Simulation summary

anatase cell of 16 TiO2 units with indium replacing 1 of the titanium atoms and 1 H in the interstices, minimum-energy configuration among those sampled, fully optimized, Pm symmetry, axes as in undistorted anatase, ordered a ≤ b
functional: LDA
remark: not checked against measurements
lattice constant a: 3.745 Å
lattice constant b: 3.778 Å
lattice constant c: 9.570 Å
volume per formula unit: 33.85 Å³
largest deviation of a cell angle from 90°: 0.2 degrees

free-standing Hf0.5Zr0.5O2 slab (parent phase: monoclinic P21/c, orientation: (011), cation layers: 8), alternating Hf and Zr planes, 3 NH3 adsorbed per 38 Å² cell on each surface
functional: r²SCAN+rVV10
remark: not checked against measurements; sensitive to the arrangement of H; the k-mesh can miss a band edge
electron affinity (from the bulk band edge, face with the higher vacuum level): 0.19 eV
electron affinity (from the bulk band edge, face with the lower vacuum level): 0.12 eV

reaction Ni(CH2CHCH2)(Cp)* + O* → Ni(CH2CHCH2)* + cyclo[CH(O)CHCHCHCH]* on Ni(111)
functional: RPBE//rev-vdW-DF2
remark: this method puts whole depositions too far uphill
reaction energy (each species adsorbed separately): -0.23 eV

aqueous [In(C3H2O4)3]³⁻, octahedral, singlet, ligand bound by 6 carboxyl O; ligand, in any protonation state: malonate
functional: ωB97M-V/SMD//B3LYP-D4 with no outer waters
intrinsic atomic orbital charge on In: 1.49 e
mean intrinsic atomic orbital charge per malonate ligand: -1.50 e